| formula | case | method | spin magnetic moment within the atom-centered spheres of the WCl at 16.14 fs into the trajectory [μ_B] | spin magnetic moment within the atom-centered spheres of the WCl at 33.46 fs into the trajectory [μ_B] | spin magnetic moment within the atom-centered spheres of the WCl at 52.17 fs into the trajectory [μ_B] | spin magnetic moment within the atom-centered spheres of the WCl at 71.94 fs into the trajectory [μ_B] | spin magnetic moment within the atom-centered spheres of the WCl at 94.35 fs into the trajectory [μ_B] | spin magnetic moment within the atom-centered spheres of the WCl at 124.47 fs into the trajectory [μ_B] |
|---|---|---|---|---|---|---|---|---|
| initially bare W(110), then modified (added Cl: 3.5 per nm²) | recoil ejection of WCl from the surface, kick along the outward normal to the group WCl as a whole with ligands that it shared with its neighbours, which has 10 W-W and 2 Cl-W bonds to the surface and whose W lies 1.91 Å below the highest atom, 0.85 nm² cell at 0 K, one trajectory after a recoil of 12.74 eV | r2SCAN molecular dynamics | 0.00 | 0.00 | 0.00 | 2.47 | 3.18 | 3.60 |